DFT results

Q: What does TASK on r²SCAN geometries give for bulk CdTe (F-43m) in which 3.12% of the tellurium sites are occupied by antimony (impurity density 4.5×10²⁰ cm⁻³) (periodic dopant array, charge state q = 0, cell fixed to the undoped r2SCAN+rVV10 lattice, no SOC) (remark: the same calculation in HSE06 missed its lab check)?
A: The rise of the absorption edge is 0.099 eV.

Task: estimate the r²SCAN result for an O atom (bonded to 2 Ga and 1 Zn; 2.79 Å from the defect) at interstitial H (charge -1; as a hydroxyl; nearest metals Ga at 2.5 Å, Zn at 2.5 Å, Zn at 2.5 Å, Ga at 3.0 Å and Ga at 3.0 Å) in gallium zinc oxide (amorphous, 2 Ga per 1 Zn) (remark: such values missed their lab check; a learned potential made the glass; metals trap two of the electrons; includes a lasting rearrangement of the glass).
Answer: quadrupole coupling C_Q of ¹⁷O 5.48 MHz and field-gradient asymmetry η 0.42

Q: What does ωB97X-D3(BJ) give for the post-reactive complex in the gas-phase reaction of Rh(CH2CHCH2)3 with CH3CH2OH to give Rh(CH2CHCH2)2(CH3CH2O) and CH3CHCH2 (2S+1 = 1)?
A: The entropy at 298 K and 1 bar relative to the separated reactants is -181.8 J/(mol K) and the total Hirshfeld charge on the first reactant's atoms is 0.31 e.

Task: estimate the r²SCAN on HSE06 geometries result for a pair made of N substituting for O and N substituting for O in anatase titanium dioxide in I41/amd (charge +1, spin 1/2, about Cs symmetry, nucleus: N with 1 N at 1.31 Å and 2 Ti at 1.90 to 1.93 Å, part of the defect, 1.31 Å from the atom with the most spin) (remark: this charge is never the stable one).
Answer: quadrupole coupling eQVzz/h of ¹⁴N -3.00 MHz and net spin on the atom (in its Voronoi cell) 0.296 electrons

Q: What does LAK on r²SCAN geometries give for a Zn atom (bonded to 4 O at 1.86 to 2.12 Å) in amorphous In-Ga-Zn oxide (In:Ga:Zn = 1:1:4) (defect-free, quenched sample 6) (remark: such values missed their lab check; a learned potential made the glass)?
A: The quadrupole coupling C_Q of ⁶⁷Zn is -27.7 MHz.

Q: What does DD-PBE0 on HSE06 geometries give for Co substituting for Sn in rutile tin dioxide in P42/mnm (charge -1, spin 2, about D2h symmetry, nucleus: Sn with 6 O at 2.06 to 2.07 Å, 5.86 Å from the atom with the most spin, mean of 4 alike)?
A: The net spin on the atom (in its Voronoi cell) is 0.000 electrons.

Q: What does rev-vdW-DF2//r²SCAN+rVV10 give for the reaction O-Ti(OiPr)3* + H2O → O-Ti(OH)(OiPr)2* + iPrOH (co-reactant's ligand exchange; following O-H* + Ti(OiPr)4 → O-Ti(OiPr)3* + iPrOH; the grafted Ti is bonded to one O and two OH of the surface) on hydroxylated α-Al2O3(0001) with 15.3 bridging OH per nm² (simulation cell of area 1.37 nm²) (remark: not checked against measurements)?
A: The adsorption energy before reaction (negative if bound) is -0.74 eV, the reaction energy (from the separated reactants to the separated products) is 0.31 eV, the reaction energy (from the separated reactants to the separated products, at the best site found) is 0.22 eV, the reaction energy (from the separated reactants to the adsorbed products, before desorption) is -0.33 eV and the desorption energy of the gaseous product is 0.64 eV.

Q: What does HSE give for Ga on Al's site next to a vacancy of Al in wurtzite AlN in P63mc (charge 0, spin 3/2, about Cs symmetry, nucleus: Al with 4 N at 1.86 to 1.89 Å, 1.86 Å from the atom with the most spin, mean of 2 alike, the higher in isotropic coupling's size of 2 such) (remark: the isotropic part lacks core polarization)?
A: The principal ²⁷Al hyperfine value (smallest in size) is -7.82 MHz, the principal ²⁷Al hyperfine value (middle in size) is -8.93 MHz and the principal ²⁷Al hyperfine value (largest in size) is -9.04 MHz.